DFT results

With transition-state theory on optB88-vdW//r2SCAN+rVV10, we obtain for the reaction O-[C3H9Si]* + MoO2Cl2 → O-MoOCl2(O[C3H9Si])* at a full inhibitor layer of (dimethylamino)trimethylsilane (bound by SiMe3(NMe2) + H* → SiC3H9* + C2H7N; 3.1 per nm²), less one molecule per cell, on hydroxylated m-HfO2(-111) (2.3 terminal OH/nm², 2.3 bridging OH/nm²) (A = 1.31 nm², P = 10 Pa) (remark: not checked against measurements; a higher saddle may lie on the way; the reference layer relaxed to a lower form; with estimated vibrations) a Arrhenius activation energy of the reaction from the adsorbed state (400 °C) of 0.80 eV, a log10 of the rate constant of the reaction from the adsorbed state in s⁻¹ (400 °C) of 7.2, a log10 of the reverse rate constant in s⁻¹ (400 °C) of 6.6 and a log10 of the forward rate per site in s⁻¹, ignoring the reverse reaction (400 °C) of 4.2.